Compound; System; Functional; WBI of the Al–As bond to the leaving group; IAO-derived charge of the aluminum center [e]; Leaving-arsenic IAO charge [e]; Wiberg bond index of the forming Al–O bond
second transition state in the aqueous oxidation of the Al-As bond of AlCl₂(H₂O)-AsH₂ (a cluster model of AlAs) by H₂O₂; "3 further explicit waters, etchant at 1 mol/L, multistep oxidation; at this point: Al-O forms"; ωB97M-V/SMD//B3LYP-D4; 0.53; 1.07; 0.31; 0.09